First-principles data

Q: What does transition-state theory on RPBE//r2SCAN+rVV10 give for the reaction SiH4(g) → SiH3* + H* (dissociative adsorption; SiH3 goes to the N atom and H to the Ga atom) at two bonded surface atoms (bare Ga and bare N) on clean GaN (11-20) (A = 1.14 nm² per surface cell) (remark: r2SCAN+rVV10 missed its lab check on barriers)?
A: The decadic logarithm of the rate per available site in 1/s, from the gas phase over the barrier, at 1 Torr and 700 °C is -0.8, the decadic logarithm of the rate per available site in 1/s, from the gas phase over the barrier, at 1 Torr and 900 °C is -0.3 and the decadic logarithm of the rate per available site in 1/s, from the gas phase over the barrier, at 1 Torr and 1100 °C is 0.2.

Q: What does transition-state theory on r2SCAN+rVV10 give for the reaction GeH4(g) + Cl* → H* + GeH3Cl(g) (exchange with a surface group; the two bonds swap partners) at a surface Ge atom on Ge(111)-Cl surface (A = 1.25 nm² per surface cell) (remark: not checked against measurements)?
A: The decadic logarithm of the rate per available site in 1/s, from the gas phase over the barrier, at 1 Torr and 300 °C is -12.4, the decadic logarithm of the rate per available site in 1/s, from the gas phase over the barrier, at 1 Torr and 400 °C is -10.2 and the decadic logarithm of the rate per available site in 1/s, from the gas phase over the barrier, at 1 Torr and 500 °C is -8.5.

Task: estimate the transition-state theory on RPBE//r2SCAN+rVV10 result for the reaction PH3(g) → PH2* + H* (dissociative adsorption) at the two atoms of one dimer (bare As and bare As) on adsorbate-free c(4×4)β GaAs(001) (for the centre dimer of a block in a cell of 1.28 nm²) (remark: r2SCAN+rVV10 missed its lab check on barriers).
Answer: decadic logarithm of the rate per available site in 1/s, from the gas phase over the barrier, at 1 Torr and 400 °C -12.5, decadic logarithm of the rate per available site in 1/s, from the gas phase over the barrier, at 1 Torr and 550 °C -9.6 and decadic logarithm of the rate per available site in 1/s, from the gas phase over the barrier, at 1 Torr and 700 °C -7.6

Q: What does transition-state theory on HSE06-D3(BJ)//r2SCAN+rVV10 give for the etch step (*O)3Si(OH) + HF(g) → (*O)3SiF + H2O(g) (HF replacing OH) on α-quartz SiO2(10-10) with 7.6 vicinal silanols per nm² (1.31 nm² cell) (remark: r2SCAN+rVV10 missed its lab check on barriers)?
A: The log base 10 of the number of barrier crossings per second per open site from the gas at 25 °C and 1 Torr is -9.3, the log base 10 of the number of barrier crossings per second per open site from the gas at 250 °C and 1 Torr is -4.4, the log base 10 of the number of barrier crossings per second per open site from the gas at 600 °C and 1 Torr is -1.8, the log10 k (k in s⁻¹, reaction from the adsorbed state, 25 °C) is -9.2, the log10 k (k in s⁻¹, reaction from the adsorbed state, 250 °C) is 0.1 and the log10 k (k in s⁻¹, reaction from the adsorbed state, 600 °C) is 5.0.

Q: What does transition-state theory on RPBE//r2SCAN+rVV10 give for the etch step Cl2(g) → Cl (held as an anion, near the surface but with no covalent bond to it) + Cl (on its neighbour Si and the site's own Si), with the surface's Si-Si (the named bond) parted (the first reaction of Cl2 near the Si-Si back bond of (*Si)2SiCl2; once the site has reacted with 1 Cl2) on Si(111) with every top Si atom bearing a single Cl (surface area of 1.15 nm² per cell) (remark: r2SCAN+rVV10 missed its lab check on barriers; an adsorbed atom starts beneath the surface; another bond may react more easily; includes the strain of a crowded layer)?
A: The log10 of the rate in s⁻¹ at which a free site reacts over the barrier with the gas at 1 Torr, 25 °C is -28.9, the log10 of the rate in s⁻¹ at which a free site reacts over the barrier with the gas at 1 Torr, 250 °C is -15.3 and the log10 of the rate in s⁻¹ at which a free site reacts over the barrier with the gas at 1 Torr, 600 °C is -8.0.

Task: estimate the transition-state theory on rev-vdW-DF2//r2SCAN+rVV10 result for the reaction Si2H6(g) → SiH3* + SiH3* (dissociative adsorption) at the two atoms of one dimer (bare Si and bare Si) on Si(001)-(2×1) with spectator H adatoms and a single Ge atom buried directly below the reaction site (A = 2.36 nm² per surface cell) (remark: r2SCAN+rVV10 missed its lab check on barriers).
Answer: decadic logarithm of the rate per available site in 1/s, from the gas phase over the barrier, at 1 Torr and 400 °C 0.9, decadic logarithm of the rate per available site in 1/s, from the gas phase over the barrier, at 1 Torr and 600 °C 1.1, decadic logarithm of the rate per available site in 1/s, from the gas phase over the barrier, at 1 Torr and 800 °C 1.3, decadic logarithm of the rate per available site in 1/s, from the gas phase over the barrier, at 1 Torr and 1000 °C 1.4, log10 of the surface reaction rate constant in s⁻¹, starting from the adsorbed state, at 400 °C 9.0 and log10 of the surface reaction rate constant in s⁻¹, starting from the adsorbed state, at 600 °C 9.8

Q: What does transition-state theory on RPBE//r2SCAN+rVV10 give for the reaction SiCl4(g) → SiCl3* + Cl* (dissociative adsorption) at two neighbouring top atoms (bare C and bare C) on 4H-SiC(000-1), otherwise H-terminated (A = 0.98 nm² per surface cell) (remark: r2SCAN+rVV10 missed its lab check on barriers; a spin crossing wasn't calculated)?
A: The decadic logarithm of the rate per available site in 1/s, from the gas phase over the barrier, at 1 Torr and 1100 °C is -3.6, the decadic logarithm of the rate per available site in 1/s, from the gas phase over the barrier, at 1 Torr and 1350 °C is -2.6 and the decadic logarithm of the rate per available site in 1/s, from the gas phase over the barrier, at 1 Torr and 1600 °C is -1.9.

Task: estimate the transition-state theory on rev-vdW-DF2//r2SCAN+rVV10 result for the reaction O-H* + SnBr4 → O-SnBr3* + HBr (first ligand exchange) on hydroxylated β-Ga2O3(010), with 5.8 terminal OH and 5.8 bridging OH per nm² (1.37 nm² cell) (remark: r2SCAN+rVV10 missed its lab check on barriers; a higher saddle may lie on the way; a lower path may exist; the products lie above the transition state).
Answer: decadic logarithm of the rate per available site in 1/s, from the gas phase over the barrier, at 1 Torr and 200 °C -0.9, decadic logarithm of the rate per available site in 1/s, from the gas phase over the barrier, at 1 Torr and 300 °C -0.8, decadic logarithm of the rate per available site in 1/s, from the gas phase over the barrier, at 1 Torr and 400 °C -0.7, log10 of the surface reaction rate constant in s⁻¹, starting from the adsorbed state, at 100 °C -4.0, log10 of the surface reaction rate constant in s⁻¹, starting from the adsorbed state, at 200 °C -0.4 and log10 of the surface reaction rate constant in s⁻¹, starting from the adsorbed state, at 300 °C 1.9

Q: What does transition-state theory on r2SCAN+rVV10 give for the etch step HF(g) → F (on 1 Pt) + H (on 1 Pt) (HF breaking its H-F bond) on bare Pt(111) (1.07 nm² cell) (remark: not checked against measurements; its electronic state is in doubt)?
A: The log10 of the rate in s⁻¹ at which a free site reacts over the barrier with the gas at 1 Torr, 25 °C is -3.9, the log10 of the rate in s⁻¹ at which a free site reacts over the barrier with the gas at 1 Torr, 250 °C is -1.0, the log10 of the rate in s⁻¹ at which a free site reacts over the barrier with the gas at 1 Torr, 600 °C is 0.7, the log10 of the surface reaction rate constant in s⁻¹ at 25 °C, from the adsorbed state is 0.8 and the log10 of the surface reaction rate constant in s⁻¹ at 250 °C, from the adsorbed state is 5.2.

Task: estimate the transition-state theory on ωB97M-V//r2SCAN+rVV10 result for the reaction O-Hf(OMe)3* + H2O → O-Hf(OH)(OMe)2* + MeOH (co-reactant's ligand exchange; following O-H* + Hf(OMe)4 → O-Hf(OMe)3* + MeOH; the grafted Hf is bonded to two O of the surface) on hydroxylated monoclinic HfO2(-111) with 2.3×10¹⁴ cm⁻² terminal and 2.3×10¹⁴ cm⁻² bridging OH groups (A = 1.31 nm² per surface cell) (remark: r2SCAN+rVV10 missed its lab check on barriers; the barrier may be largely the molecule's release from another site; the products lie above the transition state).
Answer: decadic logarithm of the rate per available site in 1/s, from the gas phase over the barrier, at 1 Torr and 300 °C 3.5, decadic logarithm of the rate per available site in 1/s, from the gas phase over the barrier, at 1 Torr and 400 °C 3.3, log10 of the surface reaction rate constant in s⁻¹, starting from the adsorbed state, at 100 °C -1.2, log10 of the surface reaction rate constant in s⁻¹, starting from the adsorbed state, at 200 °C 1.9, log10 of the surface reaction rate constant in s⁻¹, starting from the adsorbed state, at 300 °C 3.8 and log10 of the surface reaction rate constant in s⁻¹, starting from the adsorbed state, at 400 °C 5.2

Task: estimate the transition-state theory on ωB97M-V//r2SCAN+rVV10 with a CCSD(T) cluster correction result for the reaction N-H* + SiH2I2 → N-SiH2I* + HI (first ligand exchange) on beta-Si3N4 (0001) surface, 6.0 NH2/nm² + 6.0 NH/nm² (A = 1.50 nm² per surface cell) (remark: r2SCAN+rVV10 missed its lab check on barriers; the products lie above the transition state).
Answer: decadic logarithm of the rate per available site in 1/s, from the gas phase over the barrier, at 1 Torr and 100 °C 3.5, decadic logarithm of the rate per available site in 1/s, from the gas phase over the barrier, at 1 Torr and 200 °C 2.6, decadic logarithm of the rate per available site in 1/s, from the gas phase over the barrier, at 1 Torr and 300 °C 2.0, decadic logarithm of the rate per available site in 1/s, from the gas phase over the barrier, at 1 Torr and 400 °C 1.6, log10 of the surface reaction rate constant in s⁻¹, starting from the adsorbed state, at 100 °C 9.1 and log10 of the surface reaction rate constant in s⁻¹, starting from the adsorbed state, at 200 °C 9.8

Task: estimate the transition-state theory on rev-vdW-DF2//r2SCAN+rVV10 result for the reaction SiH2Cl2(g) → SiHCl2* + H* (dissociative adsorption) at the two atoms of one dimer (bare Si and bare Si) on clean (2×1)-reconstructed Si0.25Ge0.75(001) (A = 2.51 nm² per surface cell) (remark: r2SCAN+rVV10 missed its lab check on barriers; one random arrangement of the alloy).
Answer: decadic logarithm of the rate per available site in 1/s, from the gas phase over the barrier, at 1 Torr and 300 °C 1.7, decadic logarithm of the rate per available site in 1/s, from the gas phase over the barrier, at 1 Torr and 400 °C 1.6, decadic logarithm of the rate per available site in 1/s, from the gas phase over the barrier, at 1 Torr and 500 °C 1.6, log10 of the surface reaction rate constant in s⁻¹, starting from the adsorbed state, at 300 °C 10.0, log10 of the surface reaction rate constant in s⁻¹, starting from the adsorbed state, at 400 °C 10.3 and log10 of the surface reaction rate constant in s⁻¹, starting from the adsorbed state, at 500 °C 10.5

Task: estimate the transition-state theory on r2SCAN+rVV10 result for the etch step *Al + *OH + HBr(g) → *Al-Br + H2O(g) (HBr turning OH into H2O) on AlN(0001), with OH on three in four of the top Al atoms and H2O on the rest (1.00 nm² cell) (remark: not checked against measurements; a higher saddle may lie on the way; other bonds change too; the polar slab has an unscreened field; the products lie above the transition state; the saddle covers only a later part of the step; the saddle may be that of another motion; the surface is metastable, as it has a lower form).
Answer: log base 10 of the number of barrier crossings per second per open site from the gas at 600 °C and 1 Torr 3.4, log₁₀[k(25 °C)/s⁻¹] for crossing the barrier from the path's starting point 5.7, log₁₀[k(250 °C)/s⁻¹] for crossing the barrier from the path's starting point 8.4 and log₁₀[k(600 °C)/s⁻¹] for crossing the barrier from the path's starting point 9.9

Q: What does transition-state theory on r2SCAN+rVV10 give for the ligand transfer F* + SiCl2(CH3)2 → Cl* + SiFCl(CH3)2, which hands Cl to a top Al atom (originally bonded to 5 F) on AlF3 in the amorphous phase (surface area of 1.39 nm² per cell) (remark: this method missed its lab check on barriers; a higher saddle may lie on the way; one site of one small amorphous model; the barrier may be largely the molecule's release from another site)?
A: The log10 of the rate in s⁻¹ at which a free site reacts over the barrier with the gas at 1 Torr, 250 °C is -3.0, the log10 of the rate in s⁻¹ at which a free site reacts over the barrier with the gas at 1 Torr, 350 °C is -2.5, the log10 of the surface reaction rate constant in s⁻¹ at 150 °C, from the adsorbed state is -4.2, the log10 of the surface reaction rate constant in s⁻¹ at 250 °C, from the adsorbed state is -1.1 and the log10 of the surface reaction rate constant in s⁻¹ at 350 °C, from the adsorbed state is 1.0.

Q: What does transition-state theory on rev-vdW-DF2//r2SCAN+rVV10 give for the reaction SiH2Cl2(g) → SiHCl2* + H* (dissociative adsorption) at the two atoms of one dimer (bare Si and bare Si) on clean Si(001)-2×1 with a single P atom immediately beneath the site (A = 2.36 nm² per surface cell) (remark: r2SCAN+rVV10 missed its lab check on barriers)?
A: The decadic logarithm of the rate per available site in 1/s, from the gas phase over the barrier, at 1 Torr and 400 °C is 1.1, the decadic logarithm of the rate per available site in 1/s, from the gas phase over the barrier, at 1 Torr and 600 °C is 1.2, the decadic logarithm of the rate per available site in 1/s, from the gas phase over the barrier, at 1 Torr and 800 °C is 1.3, the decadic logarithm of the rate per available site in 1/s, from the gas phase over the barrier, at 1 Torr and 1000 °C is 1.4, the log10 of the surface reaction rate constant in s⁻¹, starting from the adsorbed state, at 400 °C is 9.9 and the log10 of the surface reaction rate constant in s⁻¹, starting from the adsorbed state, at 600 °C is 10.4.

Task: estimate the transition-state theory on RPBE//r2SCAN+rVV10 result for the ligand transfer F* + SiCl4 → Cl* + SiFCl3, which hands Cl to a top Y atom (originally bonded to 8 F) on (010) YF3 surface (surface area of 1.66 nm² per cell) (remark: r2SCAN+rVV10 missed its lab check on barriers).
Answer: log10 of the rate in s⁻¹ at which a free site reacts over the barrier with the gas at 1 Torr, 150 °C -16.6, log10 of the rate in s⁻¹ at which a free site reacts over the barrier with the gas at 1 Torr, 250 °C -13.3 and log10 of the rate in s⁻¹ at which a free site reacts over the barrier with the gas at 1 Torr, 350 °C -10.9